Simulation summary

[hybrid DFT (HSE06)] regular Si atom (as a self-trapping site) near the interface of amorphous HfO2 on amorphous SiO2, interface 1, depth 2.2 Å into a-SiO2, 4 oxygen neighbors (remark: one site in one model; one charge is only metastable; this method missed its lab check; includes rebonding): vertical trap level E_T − E_V(a-HfO2) for charge -1 → 0 = 2.32 eV, E_relax after vertical transition (-1 → 0) = 3.46 eV, mass-weighted structural difference between the equilibrium geometries in charge states 0 and -1 = 13.0 amu^½ Å